Calculated properties

Compound  Space group  System  Method  Remark  Result
Al<sub>3</sub>GaSe<sub>8</sub>  P1, no. 1  -  r2SCAN+D4  doubtful: it includes the strain energy of another functional's geometry  formation energy per atom -0.68 eV per atom
LiGaSeS  I2<sub>1</sub>2<sub>1</sub>2<sub>1</sub>, no. 24  -0.75% biaxial strain in the (001) plane  GW (G0W0 from HSE06)  -  calculated bandgap 4.50 eV
InAl<sub>3</sub>P<sub>3</sub>Bi  P3m1, no. 156  at 3 GPa  r²SCAN  -  cell volume per atom 23.4 Å^3/atom
GaBNAs  P-6m2, no. 187  -  r2SCAN+rVV10  doubtful: the gap is so narrow that the bands may be inverted  hole effective mass (harmonic mean over directions) 0.190 m_0
VPd<sub>2</sub>Au  Fmmm, no. 69  -  r²SCAN  -  net spin moment 0.00 μB/atom
Zn<sub>3</sub>CoN  P4/mmm, no. 123  +1% uniaxial strain along [001]  r²SCAN  -  density of states N(E) averaged over approximately E<sub>F</sub> ± 0.2 eV 0.272 states/eV per atom; spin polarization ratio near the Fermi energy -20.01 %; largest local magnetic moment (spin contribution) 0.928 μ_B; elastic strain energy 1.039 meV atom⁻¹; stress along the uniaxial loading direction (positive for tension) 2.631 GPa
Ni<sub>4</sub>InGe<sub>3</sub>  Im-3m, no. 229  -  r2SCAN+rVV10  -  cell volume per atom 13.1 Å^3/atom
In<sub>2</sub>AlBSb<sub>4</sub>  Amm2, no. 38  -  r²SCAN  -  calculated bandgap 0.00 eV
BaSr3Zn2  P4mm  +2% uniaxial strain along [001]  HSE06  -  cell volume per atom 40.8 Å^3/atom
NbVCN  P-6m2  -  PBEsol  -  B<sub>0</sub> 309 GPa
Cs2RbNbSe3Te  Cm  -  PBEsol  -  B<sub>0</sub> 13 GPa
Hf2TaWS4Se4  C2/m  -  r2SCAN+D3(BJ)  -  calculated density 7.460 g/cc; average nearest-neighbor distance ⟨d<sub>NN</sub>⟩ 2.508 Å; a-axis lattice constant 12.19 Å; lattice parameter b 6.986 Å; cell length c 8.578 Å; β (conventional cell) 134.7 °
AuZn  P4/nmm, no. 129  on the lattice of AuAl  r²SCAN  -  density of states N(E) averaged over approximately E<sub>F</sub> ± 0.4 eV 0.322 states/eV per atom
SnGe<sub>4</sub>O<sub>9</sub>  C2, no. 5  -  r²SCAN  -  cell volume per atom 12.8 Å^3/atom
BeHg<sub>3</sub>S<sub>4</sub>  P-43m, no. 215  -  PBEsol  -  B<sub>0</sub> 68 GPa
LiIn<sub>2</sub>SbTe<sub>2</sub>  I-4m2, no. 119  -0.75% biaxial strain in the (110) plane  PET-OMAD-S (machine-learned potential)  without LO-TO splitting  highest-frequency Γ mode without LO–TO splitting 342 cm-1